Computed values

When CaBePH [P3m1, No. 156] is calculated with r²SCAN, the ρ_calc is 2.49 g/cm^3, the ΔE vs. competing phases is -94 meV per atom and the cohesive energy per atom is 3.79 eV atom⁻¹.
When SrYSi4N7 [P63mc, No. 186] is calculated with r²SCAN, the shear modulus μ is 112 GPa and the Young modulus is 280 GPa.
When the (110) TaOs3 surface [Pm-3m, No. 221] is calculated with r²SCAN, the γ_surf is 3.12 J m⁻².
When CsCl-type YTl [Pm-3m, No. 221] (non-spin-polarized) is calculated with r²SCAN, the E_f is -0.45 eV atom⁻¹.
We ran r²SCAN on the (111) nonacobalt octasulfide surface [Fm-3m, No. 225] and found that its workfunction is 4.08 eV.
We ran r²SCAN+U on SrPbMnS4 [Fdd2] and found that its shear modulus μ is 18 GPa and its Young modulus is 46 GPa.
When BaCr2As2 [I4/mmm, No. 139] is calculated with GGA-PBEsol, the shear modulus μ is 34 GPa and the Young modulus is 87 GPa.
We ran r²SCAN+DMFT at 600 K with a fixed double counting, paramagnetic on Fe8Al3 [R-3m, No. 166] and found that its paramagnetic DMFT band gap is 0.0 eV, its largest unscreened (instantaneous) local moment along one axis within DMFT is 2.54 Bohr magnetons and its long-time μ_loc (DMFT) is 2.19 Bohr magnetons.
When Ba5Y3S8 [R-3m, No. 166] is calculated with r²SCAN, the shear modulus μ is 36 GPa and the Young modulus is 90 GPa.
When Ca2BN2Cl [Pnma, No. 62] is calculated with r²SCAN, the E_f is -1.76 eV atom⁻¹.
We ran r²SCAN on La4Au2O [I4/mmm, No. 139] and found that its E_f is -1.37 eV atom⁻¹.
When PdPt2Zn8 [Immm] is calculated with r²SCAN, the magnetic moment is 0.00 μB per atom.